Compound  Space group  Functional  Remark  Result
Cr2ZnGe  I4/mmm, No. 139  r²SCAN  -  theoretical density 7.00 g/cm³; energy above the convex hull of competing phases 81 meV/atom; E_coh 3.05 eV/atom; total density of states (TDOS) at EF 0.47 per eV per atom
VWCu2  I4/mmm, No. 139  r²SCAN  -  total magnetic moment per atom 0.00 Bohr magnetons per atom
MnSi2B12  Pnma, No. 62  r²SCAN  -  theoretical density 2.86 g/cm³; energy above the convex hull of competing phases 14 meV/atom; E_coh 5.88 eV/atom
FeGa2Sn  P-1, No. 2  r²SCAN  the magnetic order is undecided  total magnetic moment per atom 0.61 Bohr magnetons per atom
PbFe4TeO9  Pmc21, No. 26  r²SCAN  -  theoretical density 5.75 g/cm³; energy above the convex hull of competing phases 36 meV/atom; E_coh 4.78 eV/atom
Rh2OS2  P-3c1, No. 165  r2SCAN+rVV10  -  total magnetic moment per atom 0.00 Bohr magnetons per atom
HfFeSi3  P-6m2  r²SCAN  -  theoretical density 7.27 g/cm³; energy above the convex hull of competing phases 103 meV/atom; E_coh 5.42 eV/atom; total density of states (TDOS) at EF 0.20 per eV per atom
NaSrSb  F-43m, No. 216  r²SCAN  -  maximum longitudinal piezoelectric stress coefficient 0.23 C/m2; maximum longitudinal piezoelectric strain coefficient 8.5 pC/N; g33,max 99.7 mV m/N; largest shear component of the piezoelectric tensor dij 14.8 pC/N; hydrostatic piezoelectric strain constant 0.0 pC/N; highest piezoelectric coupling k² for thickness-longitudinal vibration 1.4 %